First-principles data

Within r2SCAN meta-GGA, a neutral chlorine vacancy in MnBiS2Cl (Pnma) (40-atom cell) (remark: not the ground state) is found to have an average outward displacement of the defect's nearest neighbors of 0.251 Å and a largest displacement of a host atom of 0.261 Å.

A neutral gallium-on-silver antisite defect in Sc4Au2AgGa (R-3m) (32-atom cell) was studied in r2SCAN meta-GGA, where its average outward displacement of the defect's nearest neighbors equals -0.020 Å and its largest displacement of a host atom equals 0.032 Å.

Within r2SCAN meta-GGA, a neutral Ni-on-Cu antisite (site 2 of 2) in Ti2IrNiCu2Al2 (P-4m2) (32-atom cell) is found to have an average outward displacement of the defect's nearest neighbors of -0.011 Å and a largest displacement of a host atom of 0.042 Å.

A neutral Pt vacancy in PtAu7 (Fm-3m) (32-atom cell) was studied in r2SCAN meta-GGA, where its average outward displacement of the defect's nearest neighbors equals -0.037 Å and its largest displacement of a host atom equals 0.037 Å.